Calculated properties

Formula; Symmetry; System; measured; Functional; Calculated lowest direct band-gap energy E_dir [eV]
cubic WO3; Pm-3m; -3% [110] uniaxial strain, lateral dimensions fixed; unstrained WO3 (P21/c): smallest direct gap 3.5 eV (direct optical gap, photoelectrochemical); GW (G₀W₀@PBE); 2.163
monoclinic Ge4SSeTe2; Pm; -; -; rSCAN; 0.706